DFT results

Ba₃B₂Ti₃O₁₂ (P6̄2m, #189), +0.8% equibiaxial strain in (0001) by GGA-PBEsol -> minimum optical phonon frequency ω_min at the Γ point (imaginary modes negative) -73.82 cm^-1, direction-averaged optical dielectric constant 5.034, static refractive index n(0) averaged over directions 2.244, birefringence (n_e − n_o) 0.183
MgCd2Be2Te5 (I-4m2) by GGA-PBEsol -> minimum optical phonon frequency ω_min at the Γ point (imaginary modes negative) 29.35 cm^-1, direction-averaged optical dielectric constant 7.650, static refractive index n(0) averaged over directions 2.766
AuCa₂Sr (P4mm, #99) by PET-OMat-S (machine-learned potential) -> minimum optical phonon frequency ω_min at the Γ point (imaginary modes negative) 63.78 cm^-1
WSrCd₂O₆ (C2/m, #12) by r2SCAN+D3(BJ) -> minimum optical phonon frequency ω_min at the Γ point (imaginary modes negative) 33.46 cm^-1, direction-averaged optical dielectric constant 4.857, static refractive index n(0) averaged over directions 2.204